Computed values

According to HSE06, Au3 La2 Sb1 (Pmm2, No. 25) has a calculated band gap of 0.0 eV.